ordered Sn0.5Si0.5O2 (space group C2221) was studied in SCAN, where its theoretical largest gap near E_F equals 3.404 eV and its theoretical energy gap between occupied and unoccupied states equals 3.404 eV.
Within DFT-PBE, a P-on-S substitution (P_S) in ordered ZnS0.5Se0.5 (space group P63mc) (dopant: P, 25%) is found to have a theoretical largest gap near E_F of 0.682 eV and a theoretical energy gap between occupied and unoccupied states of 0.000 eV.
Neutral S on the Se site (S_Se) (site 1 of 3) in S2Se3TeZn6 (space group P3m1) (36-atom simulation cell) was studied in HSE06@PBE, where its theoretical largest gap near E_F equals 1.135 eV and its theoretical energy gap between occupied and unoccupied states equals 1.135 eV.
A neutral N vacancy (V_N) (site 3 of 6) in Al3Ga2N6Sc (space group Cm) (36-atom simulation cell) was studied in DFT (LDA) (remark: doubtful: the moment doesn't fit the electron count, so bands are partly filled on this k-mesh), where its theoretical largest gap near E_F equals 1.740 eV and its theoretical energy gap between occupied and unoccupied states equals 0.000 eV.